Formula & Space group & Functional & Result \\
\hline
monoclinic SbAsSSe2 & #12 & rev-vdW-DF2 & shear modulus (Hill average) 23.42 GPa; Young's modulus (Hill average) 58.20 GPa; highest zone-centre vibration of the computed cell 237.0 cm⁻¹; Poisson's ratio (Hill average) 0.243 \\
tetragonal Ga4BAs5 & #82 & GFN1-xTB (tight binding) & shear modulus (Hill average) 37.94 GPa; Young's modulus (Hill average) 96.04 GPa; elastic constant C11 111.5 GPa; elastic constant C12 41.59 GPa; elastic constant C13 50.46 GPa; elastic constant C33 106.7 GPa \\